Calculated properties

* hexagonal La2O3 [P-3m1], oxygen–hafnium defect pair (O_i–Hf_La), charge state +1, at the O site with 6 La neighbors at 2.73 Å: r2SCAN meta-GGA (remark: such values missed their lab check) initial-state O 1s BE shift vs. pristine bulk (one atom, 1.1 Å from defect center) 2.59 eV, initial-state O 1s BE shift vs. pristine bulk (one atom, 2.0 Å from defect center) 0.34 eV, initial-state O 1s BE shift vs. pristine bulk (one atom, 2.2 Å from defect center) 0.32 eV, initial-state O 1s BE shift vs. pristine bulk (one atom, 2.3 Å from defect center) 0.22 eV, initial-state O 1s BE shift vs. pristine bulk (one atom, 2.4 Å from defect center) 2.58 eV, initial-state O 1s BE shift vs. pristine bulk (one atom, 2.9 Å from defect center) 0.40 eV